DFT results

NiSiO3 (C2/c), (001) surface, 4.9 Å film by HSE06 (remark: doubtful: the cells may differ in a second way, such as a distortion that only some of them made, so their differences needn't come from the stated change) → valence band maximum below the vacuum level 7.03 eV
W2Mo2S5Te3 (Pm), neutral Te vacancy (site 2 of 3), 24-atom cell, from the pure elements by PET-OMat-S (machine-learned potential) (remark: doubtful: it includes the strain energy of another functional's geometry) → energy of formation 2.17 eV
HfSi$_{2}$(11-20) slab (P6$_{2}$22, no. 180), 10.6 Å thick layer by HSE06 → electronic density of states near the Fermi level (within about 0.2 eV) 0.389 states/eV per atom
Ga$_{8}$P$_{3}$As$_{5}$ (P2, no. 3), neutral vacancy on the arsenic sublattice (VAs) (site 2 of 3), supercell of 32 atoms by r2SCAN → computed largest energy gap near the Fermi level 0.571 eV, computed occupied-unoccupied gap 0.000 eV
BaAuGe (P-6m2, no. 187) by PBEsol → formation energy per atom -0.66 eV atom⁻¹
TiPdAl (P63/mmc), (10-10) surface, 3.8 Å film by HSE06 → computed E$_{g}$ 0.00 eV
Sc2CuAuGa2 (Pmc21) by LDA → electronic density of states near the Fermi level (within about 0.4 eV) 0.574 states/eV per atom
InGaP$_{2}$(010) slab (Cm, no. 8), 4.0 Å thick layer by HSE06 → avg. NN distance r$_{NN}$ 2.347 Å, film thickness measured between the outermost atomic centers 2.691 Å, shortest interatomic distance d$_{min}$ 2.289 Å